DFT results

r2SCAN meta-GGA run on TaNb2Mo7W (Cm, #8) finished: density = 11.38 g/cm³, mean distance to the nearest neighbour = 2.737 Å, lattice constant a = 16.27 Å, lattice constant b = 3.186 Å, lattice constant c = 7.137 Å, β of the conventional cell = 105.3 °
r2SCAN meta-GGA run on PdRh2PtAg2 (C2/m) finished: density = 13.11 g/cm³, mean distance to the nearest neighbour = 2.696 Å, lattice constant a = 9.560 Å, lattice constant b = 5.530 Å, lattice constant c = 8.411 Å, β of the conventional cell = 124.5 °
r2SCAN meta-GGA run on MnWB4 (P21/m) finished: density = 8.860 g/cm³, mean distance to the nearest neighbour = 1.891 Å, lattice constant a = 5.154 Å, lattice constant b = 2.968 Å, lattice constant c = 7.135 Å, β of the conventional cell = 104.4 °
r2SCAN meta-GGA run on BaSr2CaZr2Ti2O12 (R3m) finished: density = 5.140 g/cm³, mean distance to the nearest neighbour = 2.108 Å, lattice constant a = 5.703 Å, lattice constant c = 28.31 Å, mean distance from Sr to its 12 nearest neighbours = 2.850 Å, mean distance from Ca to its 12 nearest neighbours = 2.884 Å
r2SCAN meta-GGA run on HfZr3Ru4Co16 (P-43m, #215) finished: density = 9.673 g/cm³, mean distance to the nearest neighbour = 2.516 Å, lattice constant a = 6.760 Å, mean distance from Zr to its 16 nearest neighbours = 2.836 Å, mean distance from Hf to its 16 nearest neighbours = 2.824 Å
r2SCAN meta-GGA run on Sc2Co3CuAu3 (Cm) finished: density = 11.14 g/cm³, mean distance to the nearest neighbour = 2.593 Å, lattice constant a = 8.532 Å, lattice constant b = 4.841 Å, lattice constant c = 7.812 Å, β of the conventional cell = 121.7 °
DFT (PBEsol) run on IrRu3Cu2 (P-3m1, #164) finished: density = 13.19 g/cm³, mean distance to the nearest neighbour = 2.593 Å, lattice constant a = 5.321 Å, lattice constant c = 6.391 Å, mean distance from Ru to its 12 nearest neighbours = 2.639 Å
r2SCAN meta-GGA run on Ba4Mg4Al3Ga (I4mm) finished: density = 3.448 g/cm³, mean distance to the nearest neighbour = 3.134 Å, lattice constant a = 6.866 Å, lattice constant c = 16.29 Å, mean distance from Ga to its 4 nearest neighbours = 2.886 Å, mean distance from Al to its 4 nearest neighbours = 2.927 Å
DFT (PBEsol) run on CrMn2Ni5 (I4/mmm, #139) (remark: doubtful) finished: density = 8.674 g/cm³, mean distance to the nearest neighbour = 2.469 Å, lattice constant a = 4.938 Å, lattice constant c = 7.151 Å, mean distance from Mn to its 12 nearest neighbours = 2.489 Å
DFT (PBEsol) run on Sr8Ir4Co3Pt (R3m, #160) finished: density = 6.298 g/cm³, mean distance to the nearest neighbour = 2.740 Å, lattice constant a = 8.339 Å, lattice constant c = 24.19 Å, mean distance from Pt to its 3 nearest neighbours = 2.553 Å, mean distance from Co to its 3 nearest neighbours = 2.362 Å
r2SCAN meta-GGA run on NiCo (P2/m, #10) finished: density = 9.211 g/cm³, mean distance to the nearest neighbour = 2.437 Å, lattice constant a = 6.049 Å, lattice constant b = 2.443 Å, lattice constant c = 8.611 Å, β of the conventional cell = 90.92 °
rev-vdW-DF2 run on InSb2Te2Se2 (P2/m, #10) finished: density = 6.258 g/cm³, mean distance to the nearest neighbour = 2.918 Å, lattice constant a = 7.245 Å, lattice constant b = 4.234 Å, lattice constant c = 13.61 Å, β of the conventional cell = 101.2 °
r2SCAN meta-GGA run on SrPb5Te6 (P-31m, #162) finished: density = 7.273 g/cm³, mean distance to the nearest neighbour = 3.292 Å, lattice constant a = 7.932 Å, lattice constant c = 7.917 Å, mean distance from Sr to its 6 nearest neighbours = 3.335 Å, mean distance from Pb to its 6 nearest neighbours = 3.296 Å
r2SCAN meta-GGA run on Sc2Al3SiGe (Cm, #8) finished: density = 3.733 g/cm³, mean distance to the nearest neighbour = 2.574 Å, lattice constant a = 9.691 Å, lattice constant b = 3.925 Å, lattice constant c = 6.427 Å, β of the conventional cell = 98.79 °
r2SCAN meta-GGA run on Sc5PAs4 (Immm, #71) finished: density = 4.556 g/cm³, mean distance to the nearest neighbour = 2.712 Å, lattice constant a = 3.851 Å, lattice constant b = 5.452 Å, lattice constant c = 19.29 Å, mean distance from As to its 6 nearest neighbours = 2.733 Å
DFT (PBEsol) run on cubic spinel Zn2GeO4 (Fd-3m) finished: density = 6.112 g/cm³, mean distance to the nearest neighbour = 1.879 Å, lattice constant a = 8.345 Å, mean distance from Zn to its 6 nearest neighbours = 2.095 Å; vs measured: Zn2GeO4 (hexagonal, R-3): density = 4.82 g/cm³